Calculated properties

[HSE06 hybrid DFT] CaInAlF6 in P312, No. 149: E_f = -3.37 eV atom⁻¹
[HSE06 hybrid DFT] TiNbSn2As2 in P4mm, No. 99: bulk modulus B = 119 GPa
[DFT (PBEsol)] Cd3Sc3As3SeS2 in Cm, No. 8: V/N = 26.6 Å^3/atom
[WC] RhPtAl2 in I4/mmm, No. 139: density of states N(E) averaged over approximately EF ± 0.2 eV = 0.263 states/eV per atom, average vF = 8.666 10⁵ m/s
[r2SCAN meta-GGA] HfZrGe2O8 in I-4m2, No. 119, +1.6% biaxial (100) strain at constant perpendicular cell length: E_strained − E_unstrained = 10.09 meV/atom, average in-plane stress (tensile positive) = 8.308 GPa
[HSE06 hybrid DFT] V5RhZn2 in P-4m2, No. 115 (remark: doubtful: it includes the strain energy of another functional's geometry): E_f = -0.15 eV atom⁻¹
[rVV10] In2BiSbSe4Te2 in Cm, No. 8 (remark: without LO-TO splitting): top zone-centre optical mode = 171 cm^-1
[r2SCAN meta-GGA] MgZnS2 in Pna21, No. 33 (remark: without LO-TO splitting): top zone-centre optical mode = 363 cm^-1
[DFT (PBEsol)] cubic AuCaBi: density of states N(E) averaged over approximately EF ± 0.4 eV = 0.147 states/eV per atom
[DFT (PBEsol)] SnGeS4 in I-4, +3% biaxial strain in the (100) plane: E_strained − E_unstrained = 5.903 meV/atom, average in-plane stress (tensile positive) = 1.176 GPa
[r2SCAN+D3(BJ)] Al4ZrSiO10 in Amm2: E_f = -3.24 eV atom⁻¹
[rVV10] W3Te4S2 in P1: E_f = -0.26 eV atom⁻¹
[RS-DDH] CdSiP2 (cadmium silicon diphosphide) in I-42d, No. 122, uniaxially strained by +2.4% along [110]: calculated bandgap energy = 1.78 eV; vs experiment: unstrained CdSiP2 (I-42d): band gap 2.2 eV
[AM05] Cd5S2Se2Te in Imm2, No. 44 (remark: doubtful: it includes the strain energy of another functional's geometry): E_f = -0.53 eV atom⁻¹
[AM05] SrClI in P4/nmm, No. 129: V/N = 31.7 Å^3/atom
[HSE06 hybrid DFT] LiLuS2 in I41/amd, No. 141: calculated bandgap energy = 2.94 eV